First-principles data

When the wet-etch step in which aqueous HF2⁻ cleaves GeF3-H at the Ge-H bond (3 added explicit waters, c(etchant) = 1 mol/L, along the associative path) is calculated with LC-ωPBE-D3(BJ)/SMD//B3LYP-D4 (remark: this method missed its lab check; ωB97M-V's barriers for Ge and SiGe are far above those from measured etch rates), the ΔG‡ at 25 °C (maximum rise in G from the reactants or any prior minimum) is 60.5 kJ/mol and the log10 of the pseudo-first-order Eyring rate constant per bond in s⁻¹ at 25 °C and 1 mol/L etchant is 2.2. We ran ωB97M-V/SMD//B3LYP-D4 on the splitting of the silicon model compound SiH2(OH)-SiH3 at the Si-Si bond by HF in water (plus 3 explicit H2O, etchant conc. 1 M, proceeding associatively on a path other than the lowest found) (remark: this method missed its lab check) and found that its ΔG‡ at 25 °C (maximum rise in G from the reactants or any prior minimum) is 83.3 kJ/mol. When H2PO4⁻ attack on a Si(OH)3-OSi(OH)3 cluster representing SiO2 with Si–O bond rupture in aqueous medium (3 added explicit waters, c(etchant) = 1 mol/L, along the associative path) is calculated with r2SCAN-D4/SMD//B3LYP-D4 (remark: this method missed its lab check), the ΔG‡ at 25 °C (maximum rise in G from the reactants or any prior minimum) is 64.6 kJ/mol and the log10 of the pseudo-first-order Eyring rate constant per bond in s⁻¹ at 25 °C and 1 mol/L etchant is 1.5. When the aqueous cleavage of the Si-N bond of Si(NH2)-NH at a corner of the cage Si4(NH)6, whose other corners bear H (a cluster model of silicon nitride) by H3PO4 (3 further explicit waters, etchant at 1 mol/L, direct path with no adduct) is calculated with PBE0-D3(BJ)/SMD//B3LYP-D4 (remark: this method missed its lab check; ωB97M-V's Si-N barriers are far below those from measured etch rates), the ΔG‡ at 25 °C (maximum rise in G from the reactants or any prior minimum) is 23.8 kJ/mol and the log10 of the pseudo-first-order Eyring rate constant per bond in s⁻¹ at 25 °C and 1 mol/L etchant is 8.6.